DFT results

According to DFT-PBEsol, ilmenite-type NbLiO₃ has a formation energy of -2.65 eV/atom. Experiment gives NbLiO3 (hexagonal, R3c) a formation enthalpy of -1365.2 kJ/mol (298 K).
According to MACE-MPA-0 (machine-learned potential), AlGaZnSc (Pmmm, orthorhombic) has a formation energy of -0.45 eV/atom.
According to DFT-r2SCAN, KIBr₂ (R3̄m, rhombohedral) has a formation energy of -1.15 eV/atom.
According to MACE-MPA-0 (machine-learned potential), AgCu₂Ni₉ (C2/m, monoclinic) has a formation energy of 0.08 eV/atom.
At the DFT-PBEsol level, WYN₃ (P2₁/m, monoclinic) shows a formation energy of -1.08 eV/atom.
At the PET-OMat-S (machine-learned potential) level, Al₃PSb₂ (Imm2, orthorhombic) shows a formation energy of -0.27 eV/atom.
According to DFT-r2SCAN, Zn₃HgO₄ (P4̄m2, tetragonal) has a formation energy of -1.26 eV/atom.
At the revTPSS level, Pt2Cu3Al3 (P-62m) shows a formation energy of -0.49 eV/atom.
According to RPA@r2SCAN, BiLiSr (P6̄m2, hexagonal) has a formation energy of -0.89 eV/atom.
At the BEEF-vdW level, In₂Zn₂MgO₆ (R3m, rhombohedral) (remark: doubtful: it includes the strain energy of another functional's geometry) shows a formation energy of -1.70 eV/atom.
At the PET-OMat-S (machine-learned potential) level, Al₄Ga₃Sr (P4/mmm, tetragonal) shows a formation energy of -0.19 eV/atom.
At the DFT-r2SCAN level, Al₅NbTi₂ (Pmmm, orthorhombic) shows a formation energy of -0.45 eV/atom.
According to BLYP, Ge₆S₂Te₃Se (Cm, monoclinic) (remark: doubtful: it includes the strain energy of another functional's geometry) has a formation energy of -0.03 eV/atom.
At the AM05 level, LaZn4Si3 (P4/mmm) (remark: doubtful: it includes the strain energy of another functional's geometry) shows a formation energy of -0.27 eV/atom.
At the DFT-r2SCAN level, PbSrBa (F4̄3m, cubic) shows a formation energy of -0.70 eV/atom.
According to PET-OMAD-S (machine-learned potential), GaHf₂ (I4/mmm, tetragonal) has a formation energy of -0.33 eV/atom.
According to DFT-HSE06, RuSn₄P₄ (P1, triclinic) has a formation energy of -0.22 eV/atom.
According to DFT-PBEsol, SnGeS₂Se₂ (C2, monoclinic) has a formation energy of -0.13 eV/atom.
At the PBEsol+D3 level, Al₂CaGe₂O₈ (P3̄, trigonal) shows a formation energy of -2.50 eV/atom.
At the RPA@r2SCAN level, CaSrO₂ (P4/mmm, tetragonal) shows a formation energy of -3.09 eV/atom.
According to DFT-PBEsol, SnSi₄ (C2/m, monoclinic) has a formation energy of 0.08 eV/atom.
At the DFT-r2SCAN level, oP10-CrB₄ shows a formation energy of -0.27 eV/atom.
At the DFT-PBEsol level, Zn₆TiZrY₄ (C2/m, monoclinic) shows a formation energy of -0.25 eV/atom.
According to DFT-PBEsol, NbSi3CGe3 (Pmm2) has a formation energy of 0.26 eV/atom.
At the DFT-PBEsol level, ZnCd₂Se₂Te (I4̄m2, tetragonal) shows a formation energy of -0.50 eV/atom.
At the r2SCAN+rVV10 level, NiCaOS (Cmc2₁, orthorhombic) shows a formation energy of -1.72 eV/atom.
At the WC level, Ag₃ScY₂ (P4/mmm, tetragonal) (remark: doubtful: it includes the strain energy of another functional's geometry) shows a formation energy of -0.34 eV/atom.
At the r2SCAN+D3(BJ) level, VLi₃O₄ (I4̄2m, tetragonal) (remark: doubtful: it includes the strain energy of another functional's geometry) shows a formation energy of -2.57 eV/atom.
According to WC, OsCs₂O₂F₄ (C2/m, monoclinic) has a formation energy of -2.09 eV/atom.
At the r2SCAN+rVV10 level, Zn₃CaS₂Se₂ (R3m, rhombohedral) shows a formation energy of -1.11 eV/atom.
According to PET-MAD-S 1.6 (machine-learned potential), Zn2CdAl2 (I4/mmm) has a formation energy of 0.10 eV/atom.
At the WC level, MgLaPdAg (R3m) (remark: doubtful: it includes the strain energy of another functional's geometry) shows a formation energy of -0.49 eV/atom.